crystal & space group & system & functional & remark & result & experiment \\
\hline
triclinic ordered In0.875Ga0.125Se0.5S0.5 & P1 & neutral Se_{i}, 32-atom cell, chemical potentials of the pure elements & LDA & doubtful: it includes the strain energy of another functional's geometry & energy of formation 0.58 eV & - \\
CoTcCl6 & P-31m & neutral Tc-on-Cl antisite, 24-atom cell, from the pure elements & r²SCAN+rVV10 & doubtful & energy of formation 4.63 eV & - \\
Au6Ag5Ge & Immm & neutral Ag vacancy (site 2 of 3), 36-atom cell & r2SCAN & - & average nearest-neighbor outward relaxation at the defect site -0.080 Å; largest displacement magnitude among host-lattice atoms 0.206 Å & - \\
tetragonal intermetallic SrCuIn3 & I4mm & (100) surface, 6.7 Å thick film & PBEsol & - & electronic DOS in a window of about ±0.2 eV centered on the Fermi energy 0.593 states/eV per atom & - \\
monoclinic ordered Ga0.8Al0.2P0.6As0.4 & Cm & - & HISS & - & computed max. energy gap near E_F 2.385 eV; computed E_gap (HOMO-LUMO) 2.385 eV & - \\
CaPt3P & Pm & neutral Ca vacancy, 30-atom cell, from the pure elements & r2SCAN & - & energy of formation 3.62 eV & - \\
CaGeO3 perovskite & Pnma & (001) surface, 7.9 Å thick film & MACE-MPA-0 (machine-learned potential) & - & γ_surf 1.02 J m-2 & - \\
Mo2Co3Si4 & Imm2 & (100) surface, 7.7 Å film & r2SCAN & - & mean nearest-neighbour distance 2.289 Å; slab thickness d between the centres of the outermost atoms 5.900 Å; shortest interatomic distance d_min 2.207 Å & - \\
hexagonal intermetallic NbWIr6 & P-6m2 & neutral V_{Ir} (site 2 of 2), periodic cell with 24 atoms & PBEsol & - & electronic DOS in a window of about ±0.4 eV centered on the Fermi energy 0.487 states/eV per atom & - \\
tetragonal calcium zinc silicide CaZn2Si2 & I4/mmm & (100) surface, 4.2 Å thick film & r²SCAN+D3(BJ)-ATM & doubtful & electronic DOS in a window of about ±0.2 eV centered on the Fermi energy 0.396 states/eV per atom & - \\
Zr2TaGe6 & C222 & - & r²SCAN+rVV10 & - & volume per atom 17.2 Å^3/atom & - \\
monoclinic ordered Hf1.5Ti1.5WSi4 & Pm & Ni_{Si} (site 8 of 8), 1 in every 16 substituted & HSE06 & doubtful: this method may have relaxed the cell to another structure than the given one & substitutional energy -0.26 eV & - \\
tetragonal aluminum platinum phosphide AlPt5P & P4/mmm & - & PBEsol & - & volume per atom 14.8 Å^3/atom & - \\
monoclinic potassium aluminum selenide KAlSe2 & C2/c & - & AM05 & - & volume per atom 30.9 Å^3/atom & - \\
cubic BaSnO3 & Pm-3m & S substituting for O, 4.17% S & DD-r²SCANH & - & computed max. energy gap near E_F 2.837 eV; computed E_gap (HOMO-LUMO) 2.837 eV & undoped BaSnO3 (perovskite, Pm-3m): band gap = 3.0 eV (approximate) \\
tetragonal intermetallic RhPd5 & P4/mmm & - & r2SCAN & - & electronic DOS in a window of about ±0.2 eV centered on the Fermi energy 1.879 states/eV per atom & - \\
ordered W0.5Mo0.5Se0.5Te1.5 & - & sheet & HISS+SOC & doubtful & ionization potential (IP) 5.23 eV & - \\
cubic Laves phase TiCo2 & - & Ge_{Ti}, 1 in every 8 substituted & LDA & doubtful & substitutional energy 0.83 eV & - \\
monoclinic magnesium beryllium zinc telluride MgBeZn2Te4 & Pm & - & PET-MAD-S 1.6 (machine-learned potential) & - & formation energy from the elements -0.66 eV/atom & - \\
monoclinic Sb2Se3 & P21/m & P_{Se} (site 3 of 3), 1 in every 24 substituted & r2SCAN & doubtful: the cells may differ in a second way, such as a distortion that only some of them made, so their differences needn't come from the stated change & substitutional energy 1.16 eV & - \\
hexagonal ordered Hf0.5Zr0.5N & P-6m2 & Ta_{Hf}, doped with 25% tantalum & WC & - & electronic DOS in a window of about ±0.4 eV centered on the Fermi energy 0.294 states/eV per atom & - \\
NbRhPtPd & I-4m2 & neutral Nb-on-Pd antisite, 32-atom cell & r2SCAN & - & electronic DOS in a window of about ±0.4 eV centered on the Fermi energy 0.580 states/eV per atom & - \\
MgCd3SeSTe2 & Cm & - & r2SCAN & - & harmonic average of the effective mass of holes over crystal directions 0.305 m0; G_VRH 15.50 GPa; Young's modulus (Voigt–Reuss–Hill average) 41.84 GPa; formation energy referenced to the Cm phases of MgCd3S2Te2 and MgCd3Se2Te2 0.212 meV/atom; ν_H 0.350; longitudinal acoustic velocity (polycrystalline average) 3.666 km s⁻¹ & - \\
TaMoSi & Ima2 & (010) surface, 9.0 Å film & PET-OMat-S (machine-learned potential) & - & γ_surf 2.81 J m-2 & - \\
tetragonal intermetallic Ti2Au3 & I4/mmm & - & r2SCAN & - & total magnetic moment per atom 0.35 μB per atom & - \\
orthorhombic ordered Mg0.5Cd0.5S0.75Se0.25 & Pmmm & - & r2SCAN & - & computed band gap E_g 0.41 eV & - \\
triclinic Cd7SnS2Se6 & P1 & neutral V_{S} (next to 4 Cd and 2 Sn), 32-atom cell, chemical potentials of the pure elements & PBEsol & - & energy of formation 1.97 eV & - \\
VMo2B2 & P4/mbm & (101) surface, 8.2 Å film & PET-OMAD-S (machine-learned potential) & - & γ_surf 3.69 J m-2 & - \\
orthorhombic intermetallic Mg4La2PtPd & Amm2 & - & r2SCAN & - & electronic DOS in a window of about ±0.4 eV centered on the Fermi energy 0.537 states/eV per atom & - \\
monoclinic hafnium niobium nickel germanide HfNbNiGe2 & C2/m & Ti_{Hf}, 1 in every 6 substituted & PET-OMAD-S (machine-learned potential) & - & substitutional energy 0.24 eV & - \\
tetragonal intermetallic Mg2TaPd9 & P4/mmm & - & r²SCAN+SOC & - & electronic DOS in a window of about ±0.4 eV centered on the Fermi energy 0.658 states/eV per atom & - \\
tetragonal ordered Ta0.2Nb0.8Mo & P4/mmm & (110) surface, 9.0 Å thick film & HISS & - & work function 4.65 eV & - \\